Compound & Symmetry & Method & Remark & TaS$_2$–NbS$_2$ mixing energy (R$\bar{3}$m endmembers as reference) [meV per atom] \\
\hline
TaNb$_3$S$_8$ & R$\bar{3}$m & HSE06+D3(BJ) & doubtful: it includes the strain energy of another functional's geometry & -1.887 \\